DFT results

Formula & Space group & System & Theory & Remark & Hole mass (harmonic mean over directions) [m_e] \\
\hline
Pb$_2$ZrSnO$_6$ & No. 25 & +1% biaxial (001) strain at constant perpendicular cell length & optB88-vdW & doubtful & 0.727 \\
arsenopyrite iron arsenide sulfide & - & +6.75% shear deformation between [100] and [010] & rSCAN & doubtful & 1.672 \\